First-principles data

compound & symmetry & system & method & remark & binding energy (positive for attraction) [eV] \\
\hline
Cu & Fm-3m & Mg_Cu + N_i defect complex, 108-site supercell, pair separation 4.05 Å, 1 common host neighbor, N coordinated by 6 Cu & r2SCAN & not checked against measurements & 0.015 \\